Computed values

[PBEsol] C15 ZrCr2 in Fd-3m: VRH Poisson's ratio = 0.371, polycrystalline P-wave velocity = 6.005 km/s, shear sound speed (polycrystalline) = 2.718 km/s, Debye characteristic temperature from elastic data = 373.6 K
[HSE06] GaIrScTi in P4mm: near-Fermi-level density of states (DOS, window half-width ≈ 0.2 eV) = 0.657 states/eV per atom, average Fermi velocity = 3.102 10⁵ m/s, G_VRH = 69.30 GPa, polycrystalline Young's modulus (Hill) = 178.3 GPa, elastic stiffness coefficient c11 = 262.1 GPa, elastic stiffness coefficient c12 = 46.09 GPa
[HSE06] SnO in Pca21: calculated band gap E_g = 2.26 eV; vs experiment: SnO (P4/nmm): band gap = 0.7 eV (indirect, approximate)
[MACE-MPA-0 (machine-learned potential)] In₃Pd₂ in P3̄m1, under uniaxial strain of +2.4% in the [0001] direction: E_strain = 4.204 meV per atom, axial stress under uniaxial loading (tensile positive) = 2.565 GPa
[HSE06] Br₆LiNaSn₂ in R3: calculated band gap E_g = 3.62 eV
[r2SCAN] CdGaNi₂ in P4/mmm: room-temperature resistivity = 8.6 uOhm cm
[HSE06] CdPSb in I2₁2₁2₁, at the lattice parameters of CdAsP: calculated band gap E_g = 0.73 eV
[PBEsol] InSiSr₂ in Amm2: bulk modulus = 38 GPa